Calculated properties

[PBE+D3(BJ)] monoclinic W2MoS6 (space group Cm, #8), nanosheet, layer number N = 1: cleavage energy = 0.54 J/m²